Simulation summary

Crystal	Symmetry	System	Theory	Remark	Residual electrical resistivity [uOhm cm]	Specific residual resistivity of the defects ρ0/c [μΩ cm per % of sites]
Al	Fm-3m	randomly placed W atoms on Al sites, 5.8 per 100 lattice sites, atoms at rest, averaged over directions	PBEsol + Kubo-Greenwood	-	42.8	7.4
NiAl (nickel monoaluminide)	Pm3̄m, No. 221	P randomly substituted for Al, 11.8 defects per 100 lattice sites, i.e. 24% of the Al sublattice, static lattice, directionally averaged	LDA + Kubo-Greenwood on PBEsol geometries	many defects may have changed form on relaxing; not fully relaxed	67.2	5.7